First-principles data

r²SCAN run on Ti₄Co₃ [R3̄] finished: average atomic basin volume of titanium from Bader analysis = 10.9 Å3, average atomic basin volume of cobalt from Bader analysis = 17.9 Å3
r²SCAN run on NbGe [Cmcm] finished: R(450 nm) = 47 %, R(550 nm) = 52 %, R(633 nm) = 52 %, R(650 nm) = 51 %
r²SCAN run on LiCu2F5 [Cmcm] finished: shortest Li–F bond length = 1.86 angstrom, shortest Cu–F bond length = 1.87 angstrom
r2SCAN+rVV10 run on PbMgSnBr₆ [P4₂nm], Mössbauer signal from 119Sn nuclei finished: Sn Mössbauer isomer shift with respect to CaSnO₃ or SnO₂ = 4.25 mm/s, ΔEQ(Sn) = 0.19 mm/s, electric field gradient (EFG) Vzz at tin nuclei = -2.25 ×10²¹ V/m², η of the EFG at Sn = 0.53